Simulation summary

crystal & system & theory & remark & result \\
\hline
clean W(100) surface & one impact of a neutral 8 eV He atom, θ = 0° from the surface normal, impact parameter b = 1.27 Å (W, top layer) and 1.01 Å (W, depth 1.5 Å), T_slab = 0 K, depth = 0 at the topmost host atom, negative above & r2SCAN molecular dynamics & one trajectory, not a mean & kinetic energy of the projectile (at 0.7 fs) 7.96 eV; kinetic energy of the projectile (at 4 fs) 7.84 eV; kinetic energy of the projectile (at 7.4 fs) 7.55 eV; kinetic energy of the projectile (at 10.8 fs) 6.77 eV; kinetic energy of the projectile (at 14.7 fs) 4.08 eV; kinetic energy of the projectile (at 15.6 fs) 3.59 eV \\
clean Pt(111) surface & one impact of a neutral 6.8 eV Xe atom, polar angle of incidence 45°, impact parameters of 1.71 Å and 0.47 Å with respect to two first-layer Pt atoms, surface temperature 0 K, depth counted downward from the top host atom & r2SCAN molecular dynamics & one trajectory, not a mean & kinetic energy of the projectile (at 1.3 fs) 6.86 eV; kinetic energy of the projectile (at 24 fs) 6.89 eV; kinetic energy of the projectile (at 44.4 fs) 6.90 eV; kinetic energy of the projectile (at 64.9 fs) 6.81 eV; kinetic energy of the projectile (at 85.6 fs) 6.40 eV; kinetic energy of the projectile (at 107.8 fs) 4.73 eV \\